With MACE-MPA-0 (machine-learned potential), we obtain for rhombohedral Ni6ZnGa8 (R-3) an elastic stiffness constant C44 of 56.60 GPa, a ν (Hill average) of 0.280, a speed of sound (longitudinal, polycrystalline) of 5.180 km s⁻¹, a S-wave velocity of the polycrystalline material of 2.862 km s⁻¹ and a Debye temperature from elastic constants of 392.0 K.

With PET-OMat-S (machine-learned potential), we obtain for rhombohedral Pd3Ni4 (R3m) an elastic stiffness constant C44 of 61.91 GPa, a ν (Hill average) of 0.333, a speed of sound (longitudinal, polycrystalline) of 5.185 km s⁻¹, a S-wave velocity of the polycrystalline material of 2.596 km s⁻¹ and a Debye temperature from elastic constants of 369.5 K.